DFT results

SnSi2 (Imma), pressurized to 1 GPa | r²SCAN | lattice constant a: 4.035 Å | lattice constant b: 12.29 Å | lattice constant c: 5.798 Å | density: 4.041 g/cm³ | mean distance to the nearest neighbour: 2.426 Å | shortest distance from Sn to its first shell of neighbours: 2.585 Å
RbK2ScCl6 (R-3), +1% uniaxial strain along [11-20] | r²SCAN | lattice constant a: 7.844 Å | lattice constant c: 17.99 Å | density: 2.173 g/cm³ | mean distance to the nearest neighbour: 2.700 Å | shortest distance from Cl to its first shell of neighbours: 2.500 Å | longest distance from Cl to its first shell of neighbours: 2.505 Å
K2NaIrF6 (Fm-3m) | HSE06 | lattice constant a: 8.466 Å | density: 4.459 g/cm³ | mean distance to the nearest neighbour: 2.228 Å
SrNb2O6 (C2/m) | r²SCAN | lattice constant a: 9.989 Å | lattice constant b: 3.869 Å | lattice constant c: 7.540 Å | density: 4.631 g/cm³ | mean distance to the nearest neighbour: 1.937 Å | β of the conventional cell: 114.6 ° [measured: SrNb2O6 (monoclinic, P21/c): density = 5.11 g/cm³ (298 K)]